Simulation summary

compound  space group  case  method  remark  result
Cd3 Se2 Te3 Zn2  Imm2  -2% (010) biaxial strain  Stillinger-Weber (force field)  -  E(ε) − E(0) 6.361 meV/atom; avg. in-plane stress (+ = tension) -1.777 GPa
Br6 Cs2 Mn1 Sr1  P-3m1  -  HSE06  -  volume 40 A^3/atom
Pd5 Sn1  R32  -  HSE06  doubtful: it includes the strain energy of another functional's geometry  ΔE$_f$ -0.5 eV atom⁻¹
Br1 Cl3 Cs1 O1 V1  P1  +1% (100) biaxial strain  HSE06  -  theoretical minimum direct energy gap 2.218 eV
GaTaO$_4$ (gallium tantalate)  F-43m  -  optB86b-vdW  -  electron effective mass m* 0.75 m_e
Hf1 O8 Sr1 V2  C2/m  -  r²SCAN0  -  theoretical VBM–CBM gap 5.6 eV
Al1 As6 In6 Sb1  R3m  pressurized to 4 GPa  r2SCAN  -  theoretical VBM–CBM gap 0.0 eV
CuTl3As2Se2  P-4m2  -  mBEEF  doubtful: it includes the strain energy of another functional's geometry  ΔE$_f$ -0.1 eV atom⁻¹